reaction La(NH₂)₃(g) + e⁻ → La(NH₂)₂⁺(g) + NH₂(g) + 2e⁻; PBE0-D3(BJ)//ωB97X-D3(BJ) (remark: not checked against measurements); thermochemical threshold energy at 0 K 8.75 eV
antipolar orthorhombic (Pbca) HfO₂ doped with 3.12 cat.% Sr, charge-compensated by oxygen vacancies on 1.56% of the O sites, film constrained in plane to the (111) net of the polar phase, biaxially strained by 0%, own lowest-energy orientation, alloy modeled by one Hf₃₁SrO₆₃ SQS; r2SCAN+rVV10; mean Bader charge of Sr 1.60 e; mean Bader charge of Hf 2.73 e; mean Bader charge of O -1.37 e